Simulation summary

Calculations on an extra oxygen atom in an interstitial position near the SiO2/SiC(1-100) boundary (4H polytype) (depth 0.0 Å on the 4H-SiC side of interface 2, 1-C/1-Si bonded at q = +1, 2-fold Si bonded at q = -2) with TASK (remark: one site in one model; one charge is only metastable; the same calculation in HSE06 missed its lab check) yield a transition level above valence band of 4H-SiC (+1/0) of -0.24 eV.